r²SCAN predicts that the (111) surface of Mn3Ni12As (Im-3m) has a workfunction of 4.70 eV.
r²SCAN gives the (31-1) surface of Fe5Al4Si (C2/m) a workfunction of 4.63 eV.
r²SCAN+rVV10 predicts that a (112)-oriented surface of Ag2GeTe2Se (Imm2) has a specific surface energy of 0.35 J m-2.
r²SCAN gives the (210) surface of antiperovskite Pr3InN (Pm-3m) a workfunction of 2.78 eV.
r²SCAN gives Sc2Co12Si7 (P-6) a mean atomic volume of 11.9 Å^3/atom.
r²SCAN+rVV10 predicts that MgZr4N5 (I4/m) has a bulk elastic modulus of 247 GPa.
r²SCAN gives K3NaSn3Se8 (P4/nbm) a shear modulus G of 9 GPa and a modulus of elasticity of 23 GPa.
r²SCAN predicts that a (021)-oriented surface of TiNbOs (Cmcm) has a specific surface energy of 2.93 J m-2.
r²SCAN predicts that Ba2Sr(PO4)2 (R-3m) has a magnetic moment per atom of 0.00 μB/atom.
HSE06 predicts that ordered In1.5Ga0.5O3 (Ia-3) has a calculated direct gap Eg^dir of 2.87 eV, a calculated Eg (with SOC) of 2.79 eV, a theoretical density of 6.94 g/cc and an E_hull (compound itself excluded from the hull) of 45 meV/atom.
r²SCAN predicts that 3R-CuAlO2 has a theoretical density of 5.15 g/cc, an E_hull (compound itself excluded from the hull) of -28 meV/atom and an E_coh of 5.58 eV atom⁻¹. As measured, it has a density of 5.104 g/cm³ (rhombohedral, X-ray).
a fit to the RPA's screening (on r²SCAN's bands) predicts that ZnAl2Te4 (I-4) has a reciprocal screening length of 1.15 Å⁻¹.